Computed values

formula  case  method  share of the mode's kinetic energy (on an N 1.71 Å from the defect's Be)  share of the mode's kinetic energy (on an N 1.70 Å from the defect's Be)  share of the mode's kinetic energy (on the defect's Be)  share of the mode's kinetic energy (on the defect's B)  share of the mode's kinetic energy (on an N 1.65 Å from the defect's B)  share of the mode's kinetic energy (on an N 1.66 Å from the defect's B)
wurtzite GaN  pair made of a Be dopant on a Ga site and a B dopant on a Ga site (Be_Ga–B_Ga), charge 0, Cs symmetry, local vibrational mode: the 7th highest of 11, in a phonon gap  r²SCAN  0.16  0.16  0.14  0.09  0.07  0.06